r²SCAN+rVV10 predicts that the reaction Si-C + H2S → Si-SH + H-C of one molecule with one Si-C bond in amorphous SiCN:H dielectric whose H atomic fraction is 39% (represented by Si₃₆N₂₂C₂₈H₅₄) (at one 1.84 Å bond picked as typical, with the attacked Si bonded to 2 N and 2 C, and the leaving C to 2 H and 2 Si at angles of 106°, 113° and 114° to the bond, in the product) (remark: the glass is a bond-switching model) has a r(Si_attacked–C_leaving) of 3.20 angstrom, a r(Si_attacked–S_molecule) of 2.17 angstrom, a distance d(S–H) between the molecule's S and the H being transferred of 2.50 angstrom and a C···H distance (leaving atom to transferred atom) of 1.07 angstrom. r²SCAN+rVV10 predicts that the reaction Si-C + H2 → Si-H + H-C of one molecule with one Si-C bond in organosilicate glass (SiCOH) with CH2 as a quarter of its bridges (modelled as Si32C16O48H32) (at one 1.87 Å bond picked for a low product, with the attacked Si bonded to 2 O and 2 C, and the leaving C to 2 H and 2 Si at angles of 107°, 111° and 116° to the bond, with the molecule beside it, before it reacts) (remark: the glass is a bond-switching model) has a r(Si_attacked–C_leaving) of 1.87 angstrom, a distance between the attacked Si and the attacking H of the molecule of 5.53 angstrom, a H(attacking)–H(transferred) distance of 0.75 angstrom and a C···H distance (leaving atom to transferred atom) of 6.23 angstrom. r²SCAN+rVV10 predicts that the reaction Si-C + NH3 → Si-NH2 + H-C of one molecule with one Si-C bond in amorphous silicon oxycarbide with 9% C and no H (modelled as Si42C10O64) (at one 2.05 Å bond picked for a low transition state, with the attacked Si bonded to 2 O and 2 C, and the leaving C to 4 Si at angles of 100°, 101° and 113° to the bond, with the molecule beside it, before it reacts) (remark: the glass is a bond-switching model) has a r(Si_attacked–C_leaving) of 2.18 angstrom, a r(Si_attacked–N_molecule) of 2.05 angstrom, a distance d(N–H) between the molecule's N and the H being transferred of 1.02 angstrom and a C···H distance (leaving atom to transferred atom) of 3.44 angstrom. r²SCAN+rVV10 predicts that the reaction Si-CH3 + HCl → Si-Cl + CH4 of one molecule with one Si-CH3 bond in porous OSG (SiCOH) with CH3/Si = 2/3 (Si₂₇C₁₈O₄₅H₅₄ cell) (at one 1.84 Å bond picked as typical, with the attacked Si bonded to 3 O and 1 C, and the leaving C to 3 H and 1 Si at angles of 111°, 111° and 112° to the bond, with the molecule beside it, before it reacts) (remark: the glass is a bond-switching model) has a r(Si_attacked–C_leaving) of 1.84 angstrom, a r(Si_attacked–Cl_molecule) of 4.72 angstrom, a distance d(Cl–H) between the molecule's Cl and the H being transferred of 1.30 angstrom and a C···H distance (leaving atom to transferred atom) of 3.72 angstrom.